{"formula": "ScAgP2Se6", "sg": "P-31c, #163", "case": "nanosheet, 3 monolayers", "xc": "TASK", "remark": "doubtful: the cell may not be fully relaxed", "electron affinity [eV]": 3.6}
{"formula": "TaRu2Fe intermetallic", "sg": "Fm-3m, #225", "case": "(110) face, 8.6 Å thick layer", "xc": "PET-OMat-S (machine-learned potential)", "γ_surf [J/m²]": 2.4}